At the HSE06 ΔSCF on r2SCAN+rVV10 geometries level, a Hf atom (bonded to 4 I, and to 2 O of the surface) of intact adsorbed HfI4 on amorphous HfO₂ with 6.7 OH groups/nm² (at a coverage of 0.84/nm²) (remark: its lab check passed, but had no case like this; one small patch, and a learned potential made the glass; its calibration, in a metal, may not carry over; less sure for a transition metal in a compound) shows a Hf 4f7/2 BE (vs. E_vac of the adsorbate-free surface, one-point calibration to experiment) of 21.46 eV.